DFT results

Ta3Co2Si2P [Cmcm] by DFT (r2SCAN) -> formation energy -0.7 eV per atom